Calculated properties

crystal; case; theory; remark; E_d (any lasting lattice damage) [eV]; TDE for Frenkel pair production (PKA or any other atom) [eV]
Sb2Te3; recoiling Te atom, tetradymite structure, bonded to 3 Sb, 140-atom cell at 0 K, at r2SCAN+rVV10's lattice, kicked about 3° off the line of one of its bonds, towards that neighbour, 3° from pointing at a bonded neighbour, 53° from the c axis, on a line that passes 0.2 Å from the Sb atom 3.0 Å ahead; r²SCAN molecular dynamics; "not checked against measurements; may depend on the cell's size, as an interstitial ended nearer an image of its vacancy; a replacement chain ran right across the periodic cell, so a large crystal's damage may differ"; 34.2; 34.2